Calculations on a neutral Sb-on-Ge antisite in Zr5Ge2Sb (Fmmm) (32-atom cell) with HSE12 yield an electronic density of states near the Fermi level (within about 0.4 eV) of 0.574 states/eV per atom.
Calculations on FeCoPd4 (P4/mmm, tetragonal) with EAM (force field) yield a lowest q = 0 optical phonon frequency ν_opt (minus sign if imaginary) of 78.57 1/cm.